Calculations on the (110) surface of Fe5CoNi4 (P4/mmm) (3.5 Å film) with PBEsol yield a magnetization M of 1.92 μB/atom. With rVV10, we obtain for the Pb(I)⁰ defect (next to 1 Mn and 2 Pb) in PbMn2I6 (C2/m) (36-atom cell, from the pure elements) a defect formation energy of 2.97 eV. Calculations on the (100) surface of EuCuOSe (P4/nmm) (3.9 Å film) with PBEsol+SOC yield a surface formation energy of 0.63 J m⁻². With HSE06, we obtain for the (11-20) surface of Sc2CS (P6_3/mmc) (6.8 Å film) (remark: doubtful: it includes the strain energy of another functional's geometry) a surface formation energy of 1.69 J m⁻². Calculations on Mn3Co2 (C2/c) with PBEsol yield a minimum atomic pair distance r_min of 2.375 angstrom. With r2SCAN+SOC, we obtain for a neutral Sn-on-Se antisite (site 3 of 4) in TiSn2TaSe8 (C2/m) (24-atom cell) a N(E) within ~0.4 eV of EF of 0.376 states/eV per atom. With BEEF-vdW, we obtain for HfZrTiNi4As3P (Pm) (remark: doubtful: the average over energy may be far from the value at the Fermi level itself, and can even change the other way) a N(E) within ~0.4 eV of EF of 0.417 states/eV per atom. With DD-r2SCANH, we obtain for the V(O)⁰ defect (site 2 of 2) in K2PbCr2O8 (R-3m) (26-atom cell) (remark: doubtful) a theoretical widest DOS gap near the Fermi level EF of 2.418 eV. Calculations on the (0001) surface of TaCo3 (P6_3/mmc) (8.2 Å film) with PBEsol+DMFT yield a largest lasting magnetic moment of any d shell in the paramagnetic regime of 0.523 μB, a largest instantaneous d-electron local moment of 1.511 μB and a ratio of the quasiparticle effective mass to the band mass of 1.702. With optB88-vdW, we obtain for Sn substituting for Mg in Mg3Zr4 (P63/m) (1 in 12) (remark: doubtful: it includes the strain energy of another functional's geometry) a ΔE_sub of -1.02 eV. With r2SCAN+rVV10, we obtain for a neutral Fe-on-Al antisite (8-fold site) in Fe2AlSi (Pm-3m) (32-atom cell, from the pure elements) a defect formation energy of 0.40 eV. With vdW-DF3-opt2, we obtain for NbMo (P4/nmm) a theoretical energy band gap of 0.00 eV. With r²SCAN, we obtain for the Te(S) defect (site 2 of 2) in Zn3SSe2 (P3m1) (1 in 8) a cell parameter a of 3.958 angstrom, a unit-cell edge length c of 19.50 angstrom, a mean distance between the dopant and its 4 nearest neighbours of 2.577 angstrom and a change in cell volume per atom of 1.648 %. With N12, we obtain for the Ru(Co) defect (site 1 of 4) in Sc3Co8Sn (P3m1) (1 in 24) a N(E) within ~0.4 eV of EF of 1.308 states/eV per atom, a near-EF spin polarization of -35.83 %, a total spin magnetic moment of the cell of 19.19 μB and a maximum local spin moment of 1.029 μB. Calculations on the Ag(Cu) defect in chalcopyrite copper gallium telluride (25% Ag) with GW (G0W0 from PBE) yield a theoretical widest DOS gap near the Fermi level EF of 0.941 eV and a theoretical gap between the highest occupied and lowest unoccupied levels of 0.941 eV. In experiments on undoped CuGaTe2 (chalcopyrite, I-42d), the band gap is 1.23 eV. Calculations on Pd2Sn3 (P6_3/mmc) with PBEsol yield a bulk elastic modulus of 103 GPa. With r²SCAN, we obtain for SrCaIr2In8 (Pmm2) a formation energy from the elements of -0.47 eV/atom. Calculations on Ag5Al7 (Pm) with HISS yield a N(E) within ~0.4 eV of EF of 0.266 states/eV per atom. With r²SCAN, we obtain for TiCo3Al2 (Cmmm) a V/N of 12.0 Å3/atom. With PBEsol, we obtain for the (10-10) surface of Sc3Pd2Ni (P-3m1) (3.9 Å film) (remark: doubtful: this method may have relaxed the cell to another structure than the given one) a N(E) within ~0.2 eV of EF of 0.731 states/eV per atom. Calculations on the V(In)⁰ defect (site 4 of 5) in In5GaAs3Sb3 (Cm) (36-atom cell) with HSE06 yield a theoretical gap between the highest occupied and lowest unoccupied levels of 0.000 eV. Calculations on the (100) surface of Ir4Rh5 (I4/mmm) (8.1 Å film) with PBEsol yield a N(E) within ~0.2 eV of EF of 1.370 states/eV per atom. With vdW-DF3-opt1, we obtain for the Hf(Zr) defect in Sc4ZrRh5 (P4/mmm) (1 in 4) a N(E) within ~0.4 eV of EF of 0.582 states/eV per atom. Calculations on Sn2BiSbSeS4 (Cm) with PBEsol yield a V/N of 25.8 Å3/atom. With PBEsol, we obtain for the Sb(Cu) defect in NiAs-type SnCu (1 in 16) a N(E) within ~0.4 eV of EF of 0.358 states/eV per atom. With HSE06, we obtain for a neutral Fe-on-Ni antisite (site 2 of 3) in FeNi5B6 (Amm2) (36-atom cell, from the pure elements) (remark: doubtful: it includes the strain energy of another functional's geometry) a defect formation energy of 0.25 eV. Calculations on a neutral Sc vacancy (3-fold site) in Sc4SeS2 (R-3m) (28-atom cell) with r²SCAN yield an avg. 1NN radial relaxation around the defect (+ outward, − inward) of -0.006 angstrom and a maximum host-atom displacement of 0.113 angstrom. With r²SCAN, we obtain for the (100) surface of Zn2CdTe3 (Cmc21) (19.7 Å film) a surface formation energy of 0.26 J m⁻². Calculations on the Al(Ga) defect in Rh2Ga2Ge (P-3m1) (1 in 12) with r²SCAN yield a N(E) within ~0.4 eV of EF of 0.469 states/eV per atom. Calculations on BaCd (Pmma) with HSE06 yield a V/N of 39.3 Å3/atom. Calculations on the Lu(Ta) defect in ditantalum silicide (Ta2Si) (I4/mcm) (1 in 16) with r²SCAN yield a N(E) within ~0.4 eV of EF of 0.541 states/eV per atom. With PBEsol, we obtain for the (111) surface of La6CSb2 (Fm-3m) (17.3 Å film) a surface formation energy of 0.71 J m⁻².